Crystal	Symmetry	System	Functional	Remark	Result	experiment
CuAl2	-	(101) thin film, thickness ~8 Å, Zn replacing the outermost Cu atoms	GGA-PBEsol	doubtful	mean density of states in a window of roughly ±0.2 eV centred on EF 0.365 states/eV per atom	-
(110)-oriented tetragonal zircon bismuth orthovanadate surface	I41/amd	5.2 Å slab	GGA-PBE	-	ionization potential 7.72 eV	-
barium disulfide (BaS2)	C2/c	-	LDA	-	directionally averaged hole effective mass (harmonic mean) 1.374 m_0; maximum zone-centre vibrational frequency of the computational cell 463.5 1/cm	-
sodium iodide (NaI)	-	(110) thin film, thickness ~11 Å, Li replacing the outermost Na atoms	PBEsol+D3(BJ)	-	ionization potential 5.82 eV	-
TiSiN2O	Cm	-	GGA-PBEsol	-	ΔEf -1.81 eV/atom	-
rhombohedral antimony(III) selenide	-	2D form, 2 layers thick	LDA (VWN)	-	calculated minimum direct band gap 0.307 eV	bulk Sb2Se3 (phase not stated): smallest direct gap = 1.17 eV (polycrystal, stoichiometric)
NiPtGe	Pmmn	-	vdW-DF-C09	-	mean density of states in a window of roughly ±0.2 eV centred on EF 0.515 states/eV per atom	-
(10-10)-oriented PtPd3Te4 surface	P-3m1	7.2 Å slab	GGA-PBE	-	mean density of states in a window of roughly ±0.2 eV centred on EF 0.483 states/eV per atom	-